DFT results

compound; space group; theory; volumetric mass density [g/cm3]; energy above the convex hull of competing phases [meV atom⁻¹]; cohesive energy [eV atom⁻¹]; observed
ordered CsBr₀.₅Cl₀.₅; Cmmm, #65; PBE; 1.89; 63; 2.91; -
Na₂SiO₃; Cmc2₁, #36; PBE; 2.54; -53; 5.02; density = 2.614 g/cm³